First-principles data

compound	case	functional	remark	transition level above valence band of Si0.25Ge0.75 (0/-1) [eV]
interstitial H near the interface of SiO2 on relaxed Si0.25Ge0.75(001)	1.0 Å into amorphous SiO2 from interface 2, bonded to 1 Ge + 1 Si at charge +1 and to 1 Si at charge -1	TASK	one site in one model; one charge is only metastable; its depth differs with its charge; the same calculation in HSE06 missed its lab check	-0.11